DFT results

rutile TiO2 with 2 B for Ti and 1 O vacancy in 12 formula units, lowest arrangement found, stress-free, space group P1, the ideal rutile cell's axes a ≤ b / LDA (remark: not checked against measurements; the rutile cell is partly reconstructed; the rutile cell can't hold a distortion that may lower it) / cell length a 4.487 Å / b-axis lattice constant 4.631 Å / c-axis length 2.877 Å / V/Z 29.89 Å³ / maximum angular distortion of the unit cell from 90° 0.5 °
zinc-blende-type AlN alloyed with Cr at a cation fraction of 25%, cell and ions relaxed to zero stress, single Al36Cr12N48 SQS cell / r2SCAN (remark: not checked against measurements; an electronic state is unsure) / a-axis lattice parameter 4.402 Å
perovskite SrTiO3 with 4 Ba for Sr in 8 formula units, one quasi-random cell, (001) film at +1% biaxial strain, space group Ama2, pseudocubic axes a ≤ b / LDA (remark: not checked against measurements; for one orientation of the dopants) / cell length a 3.940 Å / b-axis lattice constant 3.940 Å / c-axis length 3.871 Å / V/Z 60.10 Å³ / mean interoctahedral B–X–B bond angle 174.0 °
wurtzite-structure GaN containing 8.33 at.% magnesium and 8.33 at.% titanium relative to total cations, (0001) epitaxial film, 0% biaxial strain, alloy modeled by one Ga40Mg4Ti4N48 SQS / r2SCAN+rVV10 (remark: not checked against measurements) / a-axis lattice parameter 3.204 Å / unit-cell parameter c 5.173 Å
Dy-doped layered hexagonal AlN (33.3% of cation sites, layers held flat), cell and ions relaxed to zero stress, single Al32Dy16N48 SQS cell / PBEsol (remark: not checked against measurements) / a-axis lattice parameter 3.528 Å / unit-cell parameter c 4.543 Å
SrTiO3 (perovskite, 8 f.u. cell, 4 Ca in place of Sr), one quasi-random cell, (001) film clamped to the lattice of SrMoO3, space group Pm, pseudocubic axes a ≤ b / LDA (remark: not checked against measurements; for one orientation of the dopants) / cell length a 3.919 Å / b-axis lattice constant 3.919 Å / c-axis length 3.740 Å / V/Z 57.44 Å³
NbBe12 (I4/mmm) / r2SCAN / a-axis length 7.331 Å / c-axis length 4.189 Å; vs experiment: a = 7.376, c = 4.258 Å (ThMn12 type)
Li-In codoped zincblende ZnO with 8.33% and 8.33% of the cations replaced, respectively, cell and ions relaxed to zero stress, single Zn40Li4In4O48 SQS cell / r2SCAN+rVV10 (remark: not checked against measurements) / a-axis lattice parameter 4.562 Å
Pca2₁ HfO2 with 3.12% Ca on cation sites, compensated by vacancies on 1.56% of O sites, (001) epitaxial film, +2% biaxial strain, alloy modeled by one Hf31CaO63 SQS / PBEsol (remark: not checked against measurements) / a-axis lattice parameter 5.337 Å / b lattice parameter 5.122 Å / unit-cell parameter c 5.002 Å
Ru5Si3 (Pbam), unit cell chosen so that c < a < b / r2SCAN / a-axis length 5.233 Å / b lattice parameter 9.785 Å / c-axis length 4.020 Å
zinc blende GaN with Sb on 25% of the cation sites, stress-free, one quasi-random Ga36Sb12N48 cell / LDA (remark: not checked against measurements) / a-axis lattice parameter 4.621 Å
zinc-blende-type Al0.67Sc0.33N alloyed with Gd at a cation fraction of 2.08%, cell and ions relaxed to zero stress, single Al31Sc16GdN48 SQS cell / LDA (remark: not checked against measurements) / a-axis lattice parameter 4.514 Å